We ran r²SCAN molecular dynamics on the recoil ejection of Br from the surface of H/Si(100)-(2×1) (1 H per dimer atom, then H → Br at 5.1 nm⁻²) (topmost Br, bonded to 1 surface Si atom, initial velocity along the outward normal, 1.18 nm² supercell, T = 0 K) (remark: this method missed its lab check on differences between elements' cohesive energies; from the kinematics of one elastic head-on hit from behind, so not a sputtering threshold) and found that its minimum He ion energy to give the threshold recoil is 26.4 eV, its minimum Ne ion energy to give the threshold recoil is 7.46 eV, its minimum Ar ion energy to give the threshold recoil is 5.41 eV, its minimum Kr ion energy to give the threshold recoil is 4.81 eV, its minimum Xe ion energy to give the threshold recoil is 5.11 eV and its minimum electron energy to give the threshold recoil is 152 keV.